adsorbed Ti monomer on compressively strained Cu(111) (3%, biaxial) | r²SCAN+rVV10 | distance to the closest Cu atom at the energetically most favorable site 2.44 Å | vertical adatom height in the most favourable adsorption site, referenced to the clean surface's outermost atom 1.94 Å | q_Bader at the most stable adsorption site 1.00 e | absolute value of the Hirshfeld-projected spin moment on the adatom, most stable site 1.93 Bohr magnetons